Computed values

According to PBE0, RbF3 (space group R-3m) has a total magnetic moment per atom of 0.00 Bohr magnetons per atom.